Computed values

* clean W(110) surface, tris(tert-butoxy)(hydroxy)silane adsorbed on a full inhibitor layer of butanethiol (bound by BuSH → C4H9S* + ½ H2; 6.1 per nm²), less one molecule per cell,, slab cell with a surface area of 1.48 nm²: r2SCAN+rVV10 (remark: the reference layer relaxed to a lower form) shortest distance from the molecule's H to an inhibitor's H 2.00 Å, height of the precursor's Si above the undisturbed layer's top heavy atom 2.4 Å, net Bader charge of the adsorbed molecule 0.00 e